[r2SCAN-D4//ωB97X-D3(BJ)] dipolar dissociation (DD) channel e⁻ + RhO₃ → O⁻ + [RhO₂]⁺ + e⁻ (gas phase) (remark: not checked against measurements): thermochemical threshold at 0 K = 12.11 eV
[PBE0-D3(BJ)//ωB97X-D3(BJ)] dissociative ionisation of gas-phase B₂H₆ by electron impact, giving BH₃⁺, neutral BH₃ and 2 outgoing electrons (remark: not checked against measurements): thermochemical threshold at 0 K = 13.63 eV
[CCSD(T)//ωB97X-D3(BJ)] the gas-phase ion-pair formation e⁻ + N(OH) → N⁺ + OH⁻ + e⁻ (remark: not checked against measurements): thermochemical threshold at 0 K = 15.64 eV
[PBE0-D3(BJ)//ωB97X-D3(BJ)] dissociative electron capture by gaseous ZrF₄(NH₃) to give ZrF₃(NH₃) + F⁻ (remark: not checked against measurements): thermochemical threshold at 0 K = 3.39 eV